orthorhombic CaCO₃ (calcium carbonate) (space group Pnma) / PBE / effective mass of electrons 1.40 m0
AuTlAsCl (space group P3m1) / LDA / density of electronic states g(E) within roughly 0.2 eV on either side of the Fermi level 0.553 states/eV per atom / Fermi-surface average of v_F 3.056 10⁵ m/s
monoclinic YSc₄In₂N₇ (space group Cm) / MACE-MPA-0+D3(BJ) (machine-learned potential) / lowest zone-centre optic mode frequency (negative when imaginary) 102.6 cm-1
trigonal Cu₂GaAlO₄ (space group P3̄m1) / SevenNet-0+D3(BJ) (machine-learned potential) / C44 21.58 GPa